DFT results

[r2SCAN+SOC] RhAsS in No. 31, (010) slab, 9.4 Å thick film: specific surface energy = 1.90 J m-2